rev-vdW-DF2 run on orthorhombic AgHS [Aem2], free-standing 2D crystal, 1 layer finished: reciprocal of the direction-averaged inverse hole effective mass = 0.441 m_e
r2SCAN+rVV10 run on CdAlCl4 [P-1], sheet, 2 layers finished: CBM depth below vacuum = 3.33 eV
r2SCAN run on cubic CsLiSeO4 [F-43m], (110) slab, 8.6 Å film finished: ionization potential = 6.91 eV
optB88-vdW run on monoclinic Ta6VMo5C2N6 [Cm], far pair finished: density of states within about 0.4 eV of the Fermi energy = 0.445 states/eV per atom
HSE06+D3(BJ) run on orthorhombic Ta2NbMoS8 [Pmm2], point defect Te_S (next to 2 Mo and 1 Ta), 1 in 16 finished: density of states within about 0.4 eV of the Fermi energy = 0.378 states/eV per atom
PBEsol run on tetragonal Nb3B2 [P4/mbm], point defect Fe_Nb (12-fold site), 1 in 18 finished: density of states within about 0.4 eV of the Fermi energy = 0.347 states/eV per atom, spin polarization near the Fermi level = 7.49 %, net magnetic moment of the simulation cell (spin only) = 1.823 μB, highest spin magnetic moment among all atomic sites = 1.839 μB
SOGGA run on orthorhombic MgZn2O3 [C222_1], (110) slab, 12.9 Å film finished: ionization potential = 6.00 eV
HSE06 run on tetragonal Al4As3Sb [I-42m], point defect P_As (site 1 of 2), 1 in 15 finished: calculated max. energy gap near EF = 1.774 eV, calculated energy of the lowest unoccupied state relative to the highest occupied state = 1.774 eV